First-principles data

| crystal | symmetry | system | theory | remark | result |
|---|---|---|---|---|---|
| tetragonal Hf₂ZrIr₉ | P4/mmm | point defect Na_Hf, 1-in-4 replacement | DFT-PBEsol | - | density of states within about 0.4 eV of the Fermi level 0.836 states/eV per atom |
| orthorhombic Rb₃AuSn₄ | Pmmn | (1 0 0) surface, thickness t = 17.7 Å | DFT-r2SCAN | - | ionization potential 3.13 eV |
| MgRhCuSn | F-43m | (110) surface, 6.7 Å film | SevenNet-l3i5 (machine-learned potential) | - | surface energy 0.78 J/m² |
| orthorhombic Mg₂BiPO₆ | Cmcm | - | TPSSh | - | theoretical widest gap near the Fermi level 4.733 eV; theoretical gap between filled and empty levels 4.733 eV |
| hexagonal IrCo₂ | P-6m2 | (11-20) surface, thickness t = 6.5 Å | DFT-PBEsol | not the ground state | density of states within about 0.2 eV of the Fermi level 1.437 states/eV per atom; spin polarisation near the Fermi level -34.55 %; largest spin moment on one atom 1.920 μB |
| Ca2AgCu4As3 | P-4m2 | neutral Ca vacancy, 30-atom cell | DFT-HSE06 | - | density of states within about 0.4 eV of the Fermi level 0.202 states/eV per atom |
| Co2Cu2Al | I4/mmm | (101) surface, 8.2 Å film | DFT-PBEsol | - | work function 4.38 eV |
| triclinic Ni₂SeTe₂ | P-1 | (0 0 1) surface, thickness t = 5.0 Å | DFT (LDA) | - | work function 4.92 eV |
| tetragonal Nb₅WMn₄ | P4/mmm | (1 1 0) surface, thickness t = 4.3 Å | DFT-PBEsol | - | density of states within about 0.2 eV of the Fermi level 1.283 states/eV per atom |
| trigonal Pt₅Se₈Te₂ | P-3m1 | point defect V_Se⁰ (site 4 of 4), 45-atom cell, μi = μi(pure element) | PET-OMAD-S (machine-learned potential) | doubtful: it includes the strain energy of another functional's geometry | defect formation energy 1.98 eV |
| VCr3 | P4/mmm | - | DFT-r2SCAN | - | lattice constant a 4.045 Å; lattice constant c 2.861 Å |
| CaAuZn₂ | - | (010)-oriented film, ~10 Å thick, indexed on the ordered crystal's axes | DFT-PBEsol | - | theoretical band gap 0.00 eV |